{"formula": "GaN", "case": "O in an interstitial position (Oᵢ), N↑ − N↓ equivalent to 1 μB at q = -1 and 0 μB at q = -2, higher-lying local minimum at q = -2", "xc": "DD-r2SCAN", "remark": "one charge is never the lowest (negative U)", "double acceptor level (−/2−) above Ev [eV]": 2.82, "double acceptor level (−/2−) below Ec [eV]": 0.87}
{"formula": "O interstitial in amorphous In-Ga-Zn-O (In:Ga:Zn = 2:3:1)", "case": "at a site where it rests at charge 0 as a peroxide ion, with O bonded to Ga at 2.11 Å, In at 2.20 Å, In at 2.54 Å, and O bonded to Ga at 2.16 Å, In at 2.17 Å, In at 2.48 Å", "xc": "HSE06 (relaxed in HSE06)", "remark": "a learned potential made the glass; not checked against measurements, and a related check on crystals missed; one site in one model; includes a lasting rearrangement of the glass", "transition level (0/2−) above Ev [eV]": 1.63}
{"formula": "3C-SiC", "sg": "F-43m", "case": "substitutional Na on the Si site (Na_Si)", "xc": "r2SCAN with HSE06 band edges", "remark": "a charge may not be stable", "double acceptor level (−/2−) above Ev [eV]": 2.19, "double acceptor level (−/2−) below Ec [eV]": 0.03}
{"formula": "W on an outer site of N in free-standing monolayer WSi2N4", "xc": "rev-vdW-DF2", "remark": "such values missed their lab check", "acceptor level (0/−) above Ev [eV]": 1.11, "acceptor level (0/−) below Ec [eV]": 0.97, "(0/-1) charge transition level relative to the vacuum level [eV]": -4.24}